Calculated properties

RhAl (CsCl prototype), Σ5 (310)[001] symmetric tilt GB, Ti on Rh site, one solute atom per 0.84 nm² | PBEsol (remark: not checked against measurements) | min E_seg vs. substitutional solute in bulk RhAl (E_seg < 0: segregation favored): -1.48 eV